DFT results

We ran r2SCAN+rVV10 on La2NiP (space group Cmcm) and found that its volume-normalized absorption cross section of a small nanosphere in water (400–700 nm) is 18 μm²/μm³ and its volume-normalized absorption cross section of a small nanosphere in water (700–1350 nm) is 8.3 μm²/μm³.
We ran r2SCAN on BiSn3Ti12 (space group Pmmm) and found that its Js is 0.53 T and its P(EF) is -27 %.
We ran r2SCAN on CSc2Sn MAX phase and found that its average QTAIM atomic volume of Sc is 10.9 Å3, its average QTAIM atomic volume of Sn is 33.0 Å3 and its average QTAIM atomic volume of C is 18.2 Å3.
We ran r2SCAN on La8Rh2C (space group C2/m) and found that its elastic constant C44 is 12.0 GPa, its elastic constant C55 is 17.8 GPa, its elastic constant C66 is 12.8 GPa, its elastic constant C15 is -8.1 GPa, its elastic constant C25 is -7.0 GPa and its elastic constant C35 is -3.3 GPa.
When AuGa4NiY2 (space group Amm2) is calculated with r2SCAN, the Im ε_inter at ħω = 3 eV is 16 and the Im ε_inter at ħω = 5 eV is 9.5.
When Cs4Mg2PbSn (space group Amm2) is calculated with r2SCAN, the principal component of the electric field gradient at the magnesium site is -3.87 ×10²¹ V/m², the electric field gradient asymmetry η at the magnesium nucleus is 0.16, the abs(CQ) for Mg is 18.6 MHz, the maximum magnesium nuclear quadrupole resonance (NQR) frequency is 5.55 MHz, the principal component of the electric field gradient at the lead site is 10.8 ×10²¹ V/m² and the electric field gradient asymmetry η at the lead nucleus is 0.44.
We ran r2SCAN on C2Ti2V (space group C2/m) and found that its Ti 3d PDOS at EF (states/eV/Ti atom) is 0.46, its V 3d PDOS at EF (states/eV/V atom) is 0.73 and its C 2p PDOS at EF (states/eV/C atom) is 0.052.
We ran r2SCAN on B4CrNd (space group Pbam) and found that its average Nd Bader charge is 1.60 e, its average Cr Bader charge is 0.91 e and its average B Bader charge is -0.63 e.